Calculated properties

We ran r2SCAN on MnCoB2 (Amm2) and found that its number of electrons in occupied 3d states per Mn atom is 5.7, its centroid of the occupied Mn 3d PDOS (E_F = 0) is -3.08 eV, its number of electrons in occupied 3d states per Co atom is 7.8, its centroid of the occupied Co 3d PDOS (E_F = 0) is -2.79 eV, its number of electrons in occupied 2p states per B atom is 2.7 and its centroid of the occupied B 2p PDOS (E_F = 0) is -5.54 eV. We ran r2SCAN+rVV10 on FrSnSe3 (P-1, triclinic) and found that its number of electrons in occupied 5s states per Sn atom is 1.2, its DOS-weighted average of E − E_VBM over occupied Sn 5s states is -7.54 eV, its number of electrons in occupied 5p states per Sn atom is 2.1, its number of electrons in occupied 4p states per Se atom is 4.6 and its DOS-weighted average of E − E_VBM over occupied Se 4p states is -1.81 eV.